Computed values

Crystal  Space group  Theory  Remark  Result
B2 Mn5 Mo2 Si1  P4/mbm, tetragonal  r2SCAN  -  Bader partial charge averaged over Mo sites 0.51 e; Bader partial charge averaged over Mn sites 0.30 e; Bader partial charge averaged over Si sites -0.50 e; Bader partial charge averaged over B sites -1.00 e
Fe1 Ni1 Ti1 Zn1  F-43m, cubic  r2SCAN  -  volume 12.5 Å³ per atom
Dy2 Np1 S6 Tl2  C2/m, monoclinic  r²SCAN+rVV10 shifted to the HSE06 gap  4f levels left out  calculated absorption onset energy minus bandgap 0.45 eV; direct optical absorption onset E_onset at 10 μm⁻¹ 3.39 eV; direct-transition absorption coefficient α(589 nm) 0.00 per μm; ideal solar conversion efficiency of a 0.5 micron thick PV cell without phonon-assisted absorption 9.9 %
YTiZn2  P4/mmm  r2SCAN  -  real part of the dielectric constant at a wavelength of 633 nm 1.6; imaginary part of the dielectric function at 633 nm 19
Al1 Ru2 Si1  P4/mmm, tetragonal  r2SCAN  -  unscreened free-electron (Drude) plasma energy 6.65 eV; lowest plasmon energy 1.71 eV; energy width of the transparent range above the plasmon 0.00 eV; solar-weighted absorptance of an optically thick sample 43 %; fraction of daylight transmitted by a 10-nm-thick film 50 %; width of the hyperbolic region 0.00 eV
Ni3(PO4)2·8H2O  C2/m  r²SCAN+U+rVV10  -  bulk modulus 58 GPa
Ag2 La1 Mg3  C2/m, monoclinic  r2SCAN  -  Bader volume averaged over La sites 26.6 Å^3; Bader volume averaged over Mg sites 10.4 Å^3; Bader volume averaged over Ag sites 42.5 Å^3
NbAs  Pnma  r2SCAN  -  plasma energy 2.85 eV; rms band velocity at the Fermi level 3.97 ×10⁵ m/s; bulk resistivity × electron mean free path 25.7 ×10⁻¹⁶ Ω m²; min. plasma freq. 2.43 eV; max. plasma freq. 3.15 eV; resistivity × MFP along the best axis 19.4 ×10⁻¹⁶ Ω m²